compound  symmetry  system  functional  energy of substitution [eV]
MgY2 intermetallic  P4/mmm  lanthanum substituting for yttrium (La_{Y}) (13-fold site), 1 out of 16  PET-OMat-S (machine-learned potential)  0.03